r2SCAN meta-GGA run on La5CuIn4 (P4/mmm) finished: modulus of rigidity = 22.4 GPa, elastic modulus = 58.4 GPa, Poisson's ratio σ = 0.30, crystal density = 6.85 g/cm3, bulk modulus (K) = 49.0 GPa, universal anisotropic index = 1.7